Computed values

Calculations on a (001) film of MgPd2As (about 8 Å thick (on the ordered crystal's own axes), with Cd for the outermost Mg) with PBEsol yield a mean distance to the nearest neighbour of 2.532 Å, a height between the outermost atoms of 7.292 Å and a distance from a replaced site to the nearest atom of the rest of the film of 2.791 Å. Calculations on the (100) facet of AuNa₂RbO₂ (space group Pnnm) (11.2 Å thin film) with HSE06 yield a mean distance to the nearest neighbour of 2.203 Å, a distance between the film's outermost nuclei of 9.453 Å and a shortest distance between two atoms of 1.979 Å. Calculations on the (010) surface of Mn2ZrWO8 (space group Cmmm) (10.5 Å film) with HSE06 (remark: not the ground state) yield a mean distance to the nearest neighbour of 1.914 Å, a distance between the film's outermost nuclei of 9.561 Å and a shortest distance between two atoms of 1.798 Å. With PBEsol, we obtain for the (10-11) surface of Co3Ga2Al2 (space group R-3m) (10.2 Å film) a mean distance to the nearest neighbour of 2.370 Å, a distance between the film's outermost nuclei of 9.194 Å and a shortest distance between two atoms of 2.309 Å.